First-principles data

GaPd2Sb (100) (Pmn2_1, No. 31), film thickness 7.4 Å; r2SCAN; electronic density of states near the Fermi level (within about 0.2 eV): 0.419 states/eV per atom
wurtzite CuI (P63mc), (10-10) surface, 7.3 Å film; PBEsol; mean nearest-neighbor separation: 2.514 Å; distance between the top and bottom atomic planes of the slab: 5.130 Å; shortest interatomic contact: 2.480 Å
In2Ga2Se3Te (P3m1); MACE-MPA-0+D3(BJ) (machine-learned potential); ΔHf: -0.46 eV per atom
BeGePAs (R3m); PBEsol; ΔHf: -0.15 eV per atom
AgMg (Pm-3m, No. 221); LDA; electronic density of states near the Fermi level (within about 0.2 eV): 0.272 states/eV per atom; Fermi velocity averaged over the Fermi surface: 12.84 10⁵ m/s
SnBaS2 (010) (P2_1/c, No. 14), film thickness 6.0 Å; HSE06@PBE; computed Eg^dir: 2.693 eV; vs observed: bulk SnBaS2 (monoclinic, P21/c): band gap 2.4 eV
HfSSe (C2/m, No. 12), nanosheet, number of layers: 2; LDA; EA: 5.49 eV
AlGa2B2P5 (R3m, No. 160); AM05; computed Eg^dir: 0.739 eV
AlLaSi (I4_1md, No. 109), lead substituting for silicon, site fraction 1/10; MACE-MPA-0 (machine-learned potential); substitution energy E_sub: 1.20 eV
Mg6SeTe5 (10-10) (P-3m1, No. 164), film thickness 10.7 Å; PBE0@PBE; EA: 4.14 eV
AgTi2 (I4/mmm, No. 139); PBE; lattice parameter a: 2.936 Å; lattice parameter c: 12.06 Å; vs observed: a = 2.95 Å (MoSi2 type (C11b))
cubic palladium diselenide, chlorine substituting for selenium, 12.5% Cl doping; PBE; lattice parameter a: 6.261 Å; average distance from the dopant site to its 4 nearest neighbors: 2.723 Å; per-atom volume change ΔV/V0: -0.433 %
B27-titanium monoboride (001), film thickness 4.6 Å; CHGNet 0.3.0 (machine-learned potential); surface energy: 2.24 J/m²
CoNi2Si6 (Immm), (001) surface, 22.6 Å film; RPBE (remark: doubtful: it includes the strain energy of another functional's geometry); surface energy: 1.11 J/m²
MgCdZn2O4 (Amm2), Fe substituting for Zn, 12.5% Fe; PBE; lattice parameter a: 3.358 Å; lattice parameter b: 7.990 Å; lattice parameter c: 8.384 Å; average distance from the dopant site to its 4 nearest neighbors: 1.964 Å; per-atom volume change ΔV/V0: 0.205 %
GaPt (P2_13, No. 198); r2SCAN; electronic density of states near the Fermi level (within about 0.2 eV): 0.221 states/eV per atom